DFT results

DFT-r2SCAN run on unsaturated bond on a Ga atom bonded to three N atoms, close to the interface of Si3N4 on the polar faces of Al0.25Ga0.75N, 0.6 Å into the Al0.25Ga0.75N from interface 1, the metal face, (0001), of Al0.25Ga0.75N against Si3N4, total charge 0, reaction: Ga• + H2 → Ga-H + H (remark: one path at one site in one model; the released atom ends up bonded, not free; an end point may not be fully relaxed; not checked against measurements) finished: energy of the final state relative to the neutral dangling bond alone and H2 in the gas = 0.96 eV, reaction energy from separated reactants to separated products = 1.13 eV